RPBE predicts that a single Mo adatom on Ru(0001) with W in a quarter of its top layer (remark: the same calculation in r2SCAN+rVV10 missed its lab check on metal adatoms; the added element's arrangement is assumed) has an Eb of the adatom relative to the free atom (negative = bound) of -4.931 eV.
GGA-PBEsol gives a single molybdenum adatom on copper (110) subjected to 3% in-plane biaxial compression (remark: the same calculation in r2SCAN+rVV10 missed its lab check on metal adatoms; the adatom is metastable, as it's lower once it enters or rearranges the surface; the adatom is partly embedded, or the surface buckles under it) an Eb of the adatom relative to the free atom (negative = bound) of -3.872 eV.
r2SCAN+rVV10 gives a single Ir adatom on Mo(110) under 3% of biaxial tension (remark: this method missed its lab check on metal adatoms) an Eb of the adatom relative to the free atom (negative = bound) of -7.510 eV.